## TiSi2 (space group P6222), stacking fault on (0001), with a shift of 1/6[2-1-10]
PBEsol on r2SCAN geometries results
remark: the same calculation in r2SCAN missed its lab check
fault energy per unit area: 535 mJ/m²

## gas-phase dissociation MoCp2(OH)2 → MoCp2(OH) + OH
ωB97M-V//ωB97X-D3(BJ) results
remark: not checked against measurements
bond dissociation energy D_0: 2.87 eV

## reaction MoH2Cp2* → MoH2(Cp)* + (Cp)* on Mo(110) precovered with 11.4 O per nm², 1.75 nm² of surface per periodic cell
harmonic transition-state theory on RPBE//rev-vdW-DF2 results
remark: the layer has a lower arrangement that the search missed; the barrier may be far too high, as the path may not begin at the reactant's lowest pose; may be too fast, as any rise to the separated fragments isn't counted
log10 of the unblocked reaction probability per gas-surface encounter at 300 °C (no blocking by the layer): -29.7

## clean RuAl(110) surface, surface Ru atom (bonded to 6 Al and 4 Ru, and to C and Co of the adsorbate; 0.2 Å above the adsorbate-free surface's top heavy atom; one of 2 alike) beside reacted dicobalt hexacarbonyl tert-butylacetylene (split into C10H9Co2O4 (on Al and Ru), 2 × CO (on Ru) and H (on Ru)), adsorption density 1.00 nm⁻²
RPBE ΔSCF on r2SCAN+rVV10 geometries results
remark: its lab check passed, but had no case like this; its calibration, in a metal, may not carry over; other products may be lower
Ru 3d5/2 BE (vs. EF, one-point calibration to experiment): 279.41 eV

## PtSi (platinum silicide) (space group Pnma), off-center H_Pt
r2SCAN + defect scattering theory results
remark: not checked against measurements; the crystal distorts easily, so it may depend on the cell; may depend on the cell's size
average residual resistivity per at.% over crystal directions, dilute limit: 38.4 μΩ cm per at.%

## HF₂⁻-induced Si–Si cleavage of Si(SiH₃)F₂-SiH₃ in water (cluster model for Si), 3 added explicit waters, c(etchant) = 1 mol/L, along the associative path
LC-ωPBE-D3(BJ)/SMD//B3LYP-D4 results
remark: this method missed its lab check; the change with temperature is unreliable
log10(k_Eyring/s⁻¹) per bond at 80 °C with 1 mol/L etchant: -1.3

## gas-phase dissociation Ir(allyl)(CO)2 → Ir(CO)2 + allyl
r2SCAN-D4//ωB97X-D3(BJ) results
remark: not checked against measurements
bond dissociation energy D_0: 3.41 eV

## gas-phase ion-pair formation e⁻ + AlMe2(NSi2H6) → AlMe2⁺ + NSi2H6⁻ + e⁻
r2SCAN-D4//ωB97X-D3(BJ) results
remark: not checked against measurements
thermochemical reaction threshold ΔE(0 K): 8.08 eV

## C (space group Fd-3m), O on C's site, charge +1, 1 unpaired electron, no free-carrier scattering, 1e20 defects/cm³
PBEsol (partly with r2SCAN force constants) + T-matrix and Boltzmann transport results
remark: the same calculation in r2SCAN missed its lab check on dopants that give free carriers; leaves out scattering by the defect's spin or reorientation; from a small supercell, whose images affect the defect strongly
⟨τph-def⁻¹⟩ at 4 THz (IFC perturbation only): 0.22 ns⁻¹
⟨τph-def⁻¹⟩ at 6 THz (IFC perturbation only): 1.2 ns⁻¹
⟨τph-def⁻¹⟩ at 8 THz (IFC perturbation only): 4.6 ns⁻¹
⟨τph-def⁻¹⟩ at 12 THz (IFC perturbation only): 40 ns⁻¹
⟨τph-def⁻¹⟩ at 16 THz (IFC perturbation only): 130 ns⁻¹
⟨τph-def⁻¹⟩ at 24 THz (IFC perturbation only): 100 ns⁻¹

## surface Si vacancy on Si-terminated RhSi(011) (MnP structure), lowest-energy termination, no surface reconstruction
DFT (PBEsol) results
remark: the same calculation in r2SCAN missed its lab check on pure metals' adatoms
migration energy Em for motion along [100]: 2.56 eV
Q∥ (E_f + Em) for diffusion parallel to [100], stoichiometric crystal at 300 °C: 3.87 eV
migration energy Em for motion across [100]: 1.73 eV
Arrhenius activation energy for diffusion (formation + migration) at right angles to [100], stoichiometric material at 300 °C: 3.04 eV

## rutile titanium dioxide (space group P4₂/mnm), complex of an O monovacancy and Al on the Ti site, charge 0, spin 1/2, about C1 symmetry, nucleus: Ti with 6 O at 1.91 to 2.01 Å, 3.54 Å from the atom with the most spin
PBEsol on HSE06 geometries results
atomic spin population (Voronoi partitioning): 0.038 electrons

## H-transfer step from adsorbed CH₃CH₂CH to the Ru(10-15) surface, CH₃CH₂CH* → CH₃CH₂C* + H*
rev-vdW-DF2 results
remark: not checked against measurements
energy of reaction with all species adsorbed separately: -0.63 eV

## Nb (niobium) (space group Im-3m), (6 5 -1) surface plane, non-reconstructed, misoriented from the (110) plane
DFT (PBEsol) results
remark: not checked against measurements
specific surface energy: 2.44 J/m2

## gaseous MoCp2Cl⁻, singlet, anion of: chlorobis(cyclopentadienyl)molybdenum
ωB97X-D3(BJ) results
Hirshfeld charge of the molybdenum atom: 0.35 e
q_Hirshfeld per Cp ligand: -0.47 e
Hirshfeld charge of the chlorine atom: -0.42 e

## gaseous Ni(OH)(acac), name: (acetylacetonato)(hydroxo)nickel
ωB97M-V without VV10//ωB97X-D3(BJ) results
dipole moment: 4.40 D

## gaseous CoH(CO)2
PW6B95-D3(BJ)//ωB97X-D3(BJ) results
remark: the singlet is spin-contaminated, so the true gap may be twice this
singlet energy relative to the triplet: 36.6 kJ/mol

## O-site vacancy defect within a 180° ferroelectric domain wall lying in the (21-30) plane of wurtzite ZnO, IDB* inversion domain boundary, kinks every 2½ unit cells, wall step by motion of these kinks, defect charge +2, 1 defect per 89 Å² of wall
LDA on r2SCAN+rVV10 geometries results
remark: not checked against measurements; uncorrected for its images' field, which can attract the wall
Ea for the wall step through the defect, easier direction: 0.168 eV
activation energy for the domain wall to step through the defect (harder direction): 0.172 eV
overall energy barrier for the domain wall to pass the defect, easier direction: 0.781 eV
maximum cumulative energy rise as the domain wall passes the defect, harder direction: 0.853 eV

## α-cristobalite SiO₂(101) surface with 4.9 single silanol groups per nm², surface O atom (bonded to Si, and to Mo of the adsorbate; 0.5 Å below the adsorbate-free surface's top heavy atom) beside the adsorbed product of the step O-MoCl4* + NH3 → O-MoCl3(NH2)* + HCl (earlier: MoCl5 binds at O-H and loses Cl as HCl), adsorption density 0.61 nm⁻²
r2SCAN on r2SCAN+rVV10 geometries results
remark: the product may have lower forms
O Bader charge (ground state): -1.24 e
Bader atomic charge q(O) in the core-hole final state, hole charge counted: -0.78 e

## gaseous ZnEt(NiPr2), name: (diisopropylamido)(ethyl)zinc
ωB97X-D3(BJ) results
zero-point energy EZP: 7.079 eV

## rutile germanium dioxide (space group P4₂/mnm), Ge monovacancy, global-minimum configuration found for each charge state
DFT (r2SCAN) results
remark: the same atoms are lower as another defect; a doubtful state; the supercell may bias an open shell's anisotropy; not checked against measurements
slope of the defect formation energy versus biaxial strain in the (001) plane (tensile positive) for charge state 0: -262 meV/%
dE_f/dε (uniaxial stress ∥ [100], tensile ε > 0, q = 0): -69 meV/%

## a shorted capacitor of wurtzite Al0.67Sc0.33N (0001) between Al(111) electrodes, 8 cation planes thick, ordered alloy with zigzag chains of the rarer cation, fcc Al strained to fit the film, abrupt single-domain model, with 1/3 N removed and 1/3 O added for each outermost cation at its top interface, polarized toward the top interface
r2SCAN+rVV10 results
remark: not checked against measurements; an electrode reconstructed; an electrode reconstructed in the reference capacitor; includes any change in the interface's reconstruction
energy change from the stoichiometric interface (relative to N2 and O2 at 0 K, uncorrected): -2.53 eV per N replaced

## an O vacancy near the interface of amorphous Al2O3 on bixbyite In2O3(001), 2.4 Å into the bixbyite In2O3 from interface 1, at a site bonded to 4 In
HISS results
remark: one site in one model; shallow levels aren't counted
stable charge state with the Fermi level at the valence band maximum of bixbyite In₂O₃: 2 e
equilibrium charge state (EF at the CBM of bixbyite-type In₂O₃): 0.00 e

## NiSi (space group Pnma), randomly placed P atoms on Si sites, 12.0 per 100 lattice sites, or 24% of the Si sites, atoms at rest, averaged over directions
PBEsol + Kubo-Greenwood results
remark: not checked against measurements
residual electrical resistivity: 25.9 micro-ohm cm
residual resistivity per unit defect concentration: 2.2 μΩ cm per % of sites

## the gas-phase reaction Zr(OMe)3(OtBu) → Zr(OH)(OMe)3 + Me2C=CH2
PBE0-D3(BJ) results
remark: not checked against measurements
reaction enthalpy at 298 K: 77.2 kJ/mol
reaction entropy ΔSr (298 K, 1 bar): 196 J/(mol K)